Formula & System & Method & Remark & Initial-state Ge 2p BE shift vs. the perfect crystal (avg. of 3 atoms, 2.7 Å from defect center) [eV] & Initial-state Ge 2p BE shift vs. the perfect crystal (avg. of 3 atoms, 3.8 Å from defect center) [eV] & Initial-state Ge 2p BE shift vs. the perfect crystal (avg. of 3 atoms, 4.0 Å from defect center) [eV] & Initial-state Ge 2p BE shift vs. the perfect crystal (avg. of 3 atoms, 4.3 Å from defect center) [eV] & Initial-state Ge 2p BE shift vs. the perfect crystal (avg. of 3 atoms, 5.0 Å from defect center) [eV] & Initial-state Ge 2p BE shift vs. the perfect crystal (avg. of 3 atoms, 6.4 Å from defect center) [eV] \\
\hline
diamond-cubic Ge & defect pair of arsenic at a substitutional site and antimony at a substitutional site, experimental lattice constants, q = 0 & r2SCAN meta-GGA & such values missed their lab check; one k-point can split like atoms by about 0.3 eV & 0.06 & 0.02 & 0.07 & -0.12 & -0.02 & -0.14 \\